DFT results

| Crystal | Case | Theory | Remark | Activation barrier from reactants adsorbed at infinite separation [eV] |
|---|---|---|---|---|
| reaction RuCp2* + O* → Ru(cyclo[CCHCHCHCH])(Cp)* + OH* on Ru(0001) precovered with 10.1 O per nm² | supercell area of 1.59 nm² | r2SCAN+rVV10//rev-vdW-DF2 | the same calculation in rev-vdW-DF2 missed its lab check on clean surfaces' barriers; includes a transfer of charge that depends on the cell, and is probably overstated | 1.10 |